We ran DFT-PBEsol on the (100) surface of ThGe2 (Cmmm) and found that its workfunction is 3.89 eV. When the (100) surface of Cu15Si4 (I-43d) is calculated with DFT-r2SCAN, the workfunction is 4.65 eV. When the (210) surface plane of barite-type barium manganate is calculated with DFT-r2SCAN, the workfunction is 5.56 eV. When the (112̄) surface plane of ordered TiGe₀.₅Si₀.₅ (P2₁/m) is calculated with DFT-r2SCAN, the workfunction is 4.11 eV.